Computed values

PBEsol run on Al substituting for Ru at the Σ5 (310)[001] symmetric tilt grain boundary in RuAl with the CsCl structure, one antisite atom per 0.84 nm² (remark: not checked against measurements) finished: segregation energy from a substitutional site in bulk RuAl (negative if bound) (most stable site) = -1.20 eV
r2SCAN run on Si substituting for Ru at the metastable form of the coincidence interface of RuAl(110) with O-terminated α-quartz SiO2(0001), substitution at the most compressed Ru site, coverage one solute per 1.26 nm², 10 and 6 surface cells matched, relative rotation 0°, SiO₂ strained 1.1% and -1% (remark: not checked against measurements; an idealized interface, with no sites tried inside the SiO2; the partner has distorted; the clean interface may be only metastable; may not be fully relaxed; the host has moments that may be an artifact; the interface was relaxed in a higher electronic state) finished: segregation energy from a substitutional site in bulk RuAl (negative if bound) = -0.08 eV
RPBE run on S substituting for Ru at the RuAl(110)/Ti-terminated TiN(111) coincidence interface, 1 solute per 1.64 nm², 13:21 surface unit cell match, twist angle 11.3°, TiN strain 1.7% and -1.2% (remark: not checked against measurements; an idealized interface, with no sites tried inside the TiN) finished: segregation energy from a substitutional site in bulk RuAl (negative if bound) (most stable site) = -1.36 eV